First-principles data

Crystal  Symmetry  System  Method  Distance from Sr to its farthest first-shell neighbor [Å]  Volume change [%]
SrP3  C2/m  at 1 GPa  DFT-r2SCAN  3.466  -1.870